First-principles data

With r2SCAN+rVV10, we obtain for a lone B ad-atom on Al(111) (remark: the adatom is metastable, as it's lower once it enters or rearranges the surface) a d$_{min}$(adatom–Al) at the lowest-energy adsorption site of 1.98 Å, an adsorption height at the most stable site, measured from the clean surface's topmost atom of 0.38 Å and an abs(μ$_{spin}$) on the adatom (Hirshfeld, lowest site) of 0.00 μ_B.
With DD-RSH-CAM, we obtain for Hf on the Zr site (HfZr) in t-ZrO$_2$ (remark: this charge state isn't settled) a r$_{min}$(Hf–O), charge state q = +2 of 2.00 Å and a magnitude of the Hf displacement from its lattice site for defect charge +2 of 0.29 Å.
With HISS, we obtain for Ti on the B site (TiB) in cubic BAs in F$\bar{4}$3m (overall spin moment 1 μB when the defect charge is 0, 2 μB when it is -1) (remark: such barriers missed their lab check, and real ones can be far lower) a classical electron-capture energy barrier from the crossing of the configuration-coordinate curves, initial charge 0 of 2.44 eV.
Calculations on an O atom (neighbours Ga at 1.87 Å (which has 5 O), Ga at 1.92 Å (5 O), Ga at 2.06 Å (5 O), Ga at 2.14 Å (5 O)) in amorphous In-Ga-Zn-O (In:Ga:Zn = 2:3:1) (quenched structure 3, no defects, broadening of 1 eV, energy axis shifted so the ZnO peak matches experiment) with r2SCAN with half a core hole (remark: not checked against measurements; a learned potential made the glass) yield a cross section at the 1st of 3 maxima in the O K-edge NEXAFS spectrum of 1.09 Mb, an O K-edge XANES peak height (absolute cross section, 2nd of 3 peaks) of 1.23 Mb and an O K-edge absorption cross section at the 3rd of 3 peaks of 1.20 Mb.
Calculations on an O atom (bonded to 1 Ga and 2 Zn; 3.41 Å from the defect) at interstitial H (charge -1; as a hydroxyl; nearest metals Ga at 2.5 Å, Zn at 2.6 Å, Ga at 2.7 Å, Zn at 2.7 Å and Zn at 2.7 Å) in amorphous Ga-Zn oxide (Ga:Zn = 1:2) with r2SCAN meta-GGA (remark: not checked against measurements; a learned potential made the glass; metals trap two of the electrons, and in HSE06 such forms are almost never as stable as charge +1; without the cell's charged background, about 0.2 eV higher per unit of positive charge; with the core hole its sign may differ) yield an initial-state O 1s core-level shift (CLS) from the mean O binding energy in the defect-free film of -0.13 eV and an initial-state O 1s core-level binding energy shift relative to the same atom in the defect-free structure of -0.12 eV.
With HSE06 hybrid DFT, we obtain for interstitial O near the interface of amorphous HfO2 on amorphous InGa3Zn2O8 (0.1 Å into the amorphous HfO2 from interface 2, bonded to 1 Hf + 2 O at charge +2, bonded to 2 Hf + 1 In at charge -2) (remark: one site in one model; a metastable level; this method missed its lab check) a (0/-1) charge transition level above the VBM of amorphous InGa$_3$Zn$_2$O$_8$ of 2.27 eV, a trap level (0/-1) below E$_C$ of a-InGa$_3$Zn$_2$O$_8$ of 0.59 eV, a (0/-1) charge transition level above the VBM of amorphous HfO$_2$ of 2.20 eV and a trap level (0/-1) below E$_C$ of a-HfO$_2$ of 3.35 eV.
Calculations on the etch step (*Si)3Si(CH3) + HCl(g) → (*Si)2SiCl(CH3) + *SiH (HCl breaking the Si-Si back bond) on H/Si(111) at a coverage of one H on every top-layer Si atom (1.15 nm² supercell) with transition-state theory on HSE06-D3(BJ)//r2SCAN+rVV10 with a CCSD(T) cluster correction (remark: r2SCAN+rVV10 missed its lab check on barriers; a lower path may exist) yield a decadic logarithm of the barrier-crossing frequency per vacant site in s⁻¹ from the gas at 1 Torr and 25 °C of -30.0, a decadic logarithm of the barrier-crossing frequency per vacant site in s⁻¹ from the gas at 1 Torr and 250 °C of -15.8, a decadic logarithm of the barrier-crossing frequency per vacant site in s⁻¹ from the gas at 1 Torr and 600 °C of -8.2 and a log10 of the rate constant in s⁻¹ for reaction from the adsorbed state at 25 °C of -23.3.
With B3LYP-D4/C-PCM, we obtain for the third transition state in the aqueous cleavage of the Si-N bond of Si(CH$_3$)$_2$(NH$_2$)-NHSiH$_3$ (a cluster model of SiCN) by H$_3$PO$_4$ with H$_3$O⁺ (3 further explicit waters, etchant at 1 mol/L, its parts already together, associative path; at this point: Si-N breaks) a length of the Si–N bond to the leaving group of 2.829 Å and an absolute value of the imaginary frequency of 45 1/cm.
Calculations on a Si atom (in SiH3; bonded to 3 H, and to 3 O of the surface) of the adsorbed product of the step O-H* + SiH3(NiPr2) → O-SiH3* + HNiPr2 on chlorinated α-Al$_2$O$_3$(0001) surface with 5.1 nm⁻² terminal Cl and 5.1 nm⁻² bridging OH (adsorbate coverage of 0.73 per nm²) with r2SCAN ΔSCF on r2SCAN+rVV10 geometries (remark: its lab check passed, but had no case like this; the product may have lower forms) yield a Si 2p3/2 core ionization energy (relative to the vacuum level of the surface with no adsorbate, calibrated using one experimental peak) of 108.40 eV.
Calculations on the reaction H(surface) + 1/2 I2(g) → I(surface) + 1/2 H2(g) on 4H-SiC(0001) with a full H monolayer on the surface Si atoms, after 9.2 nm⁻² of the H have been replaced by I (surface unit cell of 0.98 nm²) with rev-vdW-DF2//r2SCAN+rVV10 (remark: r2SCAN+rVV10 missed its lab check on metals; a rebuilt layer, which a real surface needn't reach; on the hexagonally stacked one of this polytype's two terraces) yield a coverage-averaged reaction energy, 0 → this coverage of 0.14 eV.
Calculations on (0001)-oriented wurtzite Al$_{0.67}$Sc$_{0.33}$N between short-circuited titanium-terminated TiN(111) electrodes (8 cation planes thick, ordered alloy with zigzag chains of the rarer cation, rock-salt TiN strained to fit the film, abrupt single-domain model, polarized from bottom to top, with one added N atom in the layer of cation plane 3 from the bottom, one per 55 Å², neutral cell) with r2SCAN+rVV10 (remark: not checked against measurements; the electrode is strained by up to 5.6%) yield a ΔE$_f$(added N), N$_2$ reference at 0 K, uncorrected of 2.07 eV, a Bader electron transfer from the defect to the bottom electrode atoms of -0.28, a Bader electron transfer ΔN (defect → top-electrode atoms) of -0.04 and a Bader charge of the added N of -1.41 e.
With HSE06 hybrid DFT, we obtain for Ga on Ge's site next to N on Ge's site in diamond-cubic Ge in Fd-3m (in its lowest form at each charge) a lowest eigenvalue of the elastic dipole tensor in charge state 0 (positive for lattice expansion) of -12.1 eV, a middle principal value of the elastic dipole tensor P$_{ij}$ at q = 0 (positive = expands the crystal) of -12.1 eV and a largest eigenvalue of the defect force-dipole tensor at charge 0 (positive when the defect expands the lattice) of -11.8 eV.
Calculations on the reaction SiCl4* → SiCl3* + Cl* on Si-terminated IrSi(011) (axes b < a < c) precovered with 3.8 PF3 per nm² (1.57 nm² surface supercell) with rev-vdW-DF2 yield a Cl-Si bond length in the transition state (breaking bond) of 2.35 Å, a TS imaginary mode frequency with a frozen slab (absolute value) of 147 1/cm, a transition-state net Bader charge of the adsorbate of -0.27 e and a ZPE(TS) − ZPE(reactant state) of -0.02 eV.
With r2SCAN+rVV10, we obtain for the band of the O-H stretch of hydrogen-bonded OH bonded to Si (the lower in wavenumber of 2 such; one mode per cell) at the reacting site before the step In-O-H* + HfCl4 → In-O-HfCl3* + HCl (earlier: InMe3 binds at O-H and loses Me as CH4, then H2O replaces the grafted group's Me with OH, releasing CH4 (twice)) on low-cristobalite SiO$_2$(101) (single-silanol coverage: 4.9 nm⁻²) (1.6 nm² supercell) (remark: such values missed their lab check in r2SCAN+rVV10; rough for a hydrogen-bonded group) an anharmonic wavenumber ν̃_anh (Morse approximation) of 3063 1/cm.
Calculations on an O atom (bonded to 1 In and 3 Zn; 2.98 Å from the defect) at an O vacancy with one H 2.3 Å away (charge -1; as H on metal; the missing O was bonded to 1 Ga and 3 Zn; the metals nearest to the vacant site are Ga at 1.5 Å, Zn at 1.7 Å, Zn at 1.7 Å, Zn at 2.6 Å and In at 3.4 Å) in amorphous In-Ga-Zn-O (In:Ga:Zn = 1:3:6) with r2SCAN meta-GGA (remark: such values missed their lab check; a learned potential made the glass; metals trap two of the electrons, and in HSE06 such forms are almost never as stable as charge +1) yield a NQCC C_Q for ¹⁷O of 1.26 MHz and a quadrupolar asymmetry parameter η$_Q$ of 0.65.
With harmonic transition-state theory on rev-vdW-DF2, we obtain for SiH$_3$N(CH$_3$)$_2$* → N(CH$_3$)$_2$* + SiH$_3$* on C54-TiSi$_2$(111) (Si-terminated) with 10.3 Cl/nm² preadsorbed (1.36 nm² surface supercell) (remark: this method missed its lab check on clean surfaces' barriers; the layer has a lower arrangement that the search missed; the barrier may be too high, as the path starts above the reactants' lowest state; the surface itself rearranges; counts from the reactant's rearranged layer; the top may be too high, as its layer is in a higher form than the reactant's; may include a further rebuilding of the surface; DFT didn't follow the whole path; may be too fast, as any rise to the separated fragments isn't counted) a base-10 logarithm of the reaction probability per incident gas molecule at 300 °C, if not blocked by the layer of -26.9.